Calculated properties

Within r2SCAN+rVV10, PhSH adsorbed on bare α-MoO3(010) (coverage 0.77 per nm², intact) (remark: the gap nearly closes, so it's sensitive to the cell and method) is found to have a shortest non-bonded adsorbate S to surface O distance of 3.07 Å and a largest adsorption-induced change in S-C bond length of -0.012 Å.
Within r2SCAN+rVV10, H<sub>2</sub>S on the silanol-free α-quartz SiO<sub>2</sub>(0001) surface terminated by Si–O–Si bridges (coverage 0.70 per nm², intact) is found to have a shortest non-bonded adsorbate S to surface O distance of 3.20 Å and a largest adsorption-induced change in S-H bond length of 0.001 Å.